Simulation summary

formula  symmetry  method  result
TaOF3  P-4  r2SCAN+rVV10  volume per atom 13 Å3/atom
Ra2Ba2Ta2O9  P63/mmc  r2SCAN  net magnetic moment μ 0.0 μ_B/atom